Computed values

amorphous MoO3 with 4.1 OH per nm² (a model of molybdenum's native oxide) versus methylated amorphous SiO2 (a model of SiOCH), with 2.8 Si-CH3 and 1.4 OH per nm², initial uptake of bis(ethylcyclopentadienyl)ruthenium with no inhibitor, precursor at 10 Pa by transition-state theory on HSE06-D3(BJ)//r2SCAN+rVV10 (no better than guessing on published processes) (remark: r2SCAN+rVV10 missed its lab check on sticking probabilities; first steps on ideal surfaces, not a film's selectivity; one patch of a glass that a learned potential made; the slab may have a lower form; this approach missed its lab check on selectivity; uptake on SiOCH may be too high) => log10(rate on oxidised Mo / rate on SiOCH) at 350 °C 10.6